DFT results

crystal & space group & functional & density of states within about 0.2 eV of the Fermi energy [states/eV per atom] & average vF [10⁵ m/s] & Drude ħω_p (rms average over x, y and z) [eV] & ρ × λ (directional average) [10⁻¹⁶ Ω m²] \\
\hline
orthorhombic Ru2PtNi & Cmmm, orthorhombic & GGA-PBE & 1.582 & 3.388 & 7.213 & 4.351 \\